DFT results

When a Si dangling bond (backed by two Ge and one Si) with Sb in place of the Si near the interface of HfO2/SiO2 on Si0.75Ge0.25(001) strained to Si (0.6 Å into the Si0.75Ge0.25 from interface 4, the lower (001) face of Si0.75Ge0.25 against SiO2) is calculated with DFT (r2SCAN) (remark: one site in one model; not checked against measurements), the passivation reaction energy (negative if exothermic) exchanging atoms with rhombohedral Sb and Si (Fermi level at mid-gap of Si0.75Ge0.25) is -1.04 eV.